First-principles data

| Formula | Symmetry | Case | Theory | Remark | Result |
|---|---|---|---|---|---|
| rutile-type TiO<sub>2</sub> with 1 substitutional Mg on the Ti sublattice and 1 vacancy on the O sublattice per 12-formula-unit cell | - | lowest arrangement found, stress-free, space group Pm, the ideal rutile cell's axes a ≤ b | DFT (LDA) | not checked against measurements; the cell is polar, so this may be a frozen ferroelectric's response; undoped rutile TiO2 comes out much too soft; includes local shifts around the defects | ionic polarization from formal charges 11.8 μC/cm² |
| the gas-phase dissociation CF2Cl2⁺ → CF2Cl⁺ + Cl | - | - | ωB97M-V//ωB97X-D3(BJ) | not checked against measurements | dissociation energy at 0 K 0.30 eV |
| InGaZnO<sub>4</sub> in the amorphous phase | - | O atom (bonded to 3 In; 3.11 Å from the defect) (the lower in coupling of 2 such) at an O vacancy holding one H (charge -1; as H on metal; the missing O was bonded to 1 In, 1 Ga and 1 Zn; nearest metals In at 1.5 Å, Ga at 1.6 Å, Ga at 2.6 Å, Ga at 3.5 Å and Ga at 3.6 Å) | DFT (r2SCAN) | such values missed their lab check; a learned potential made the glass; the structure isn't a minimum in HSE06; metals trap two of the electrons, and in HSE06 such forms are almost never as stable as charge +1 | quadrupole coupling C_Q of ¹⁷O 4.87 MHz; field-gradient asymmetry η 0.35 |
| TiSi2 | Cmcm | free-standing 0.9 nm thick (010) film, 6 atomic layers, both faces Si-terminated and cut 1.99 Å above the next Ti layer, 300 K, current along [001] | RPBE on rescaled r2SCAN geometries | not checked against measurements | ballistic conductance per width (Fermi level shifted by -0.2 eV) 10.6 G₀/nm; ballistic conductance per width (Fermi level shifted by -0.1 eV) 11.1 G₀/nm; ballistic conductance per width (Fermi level shifted by +0.1 eV) 7.93 G₀/nm; ballistic conductance per width (Fermi level shifted by +0.2 eV) 7.15 G₀/nm |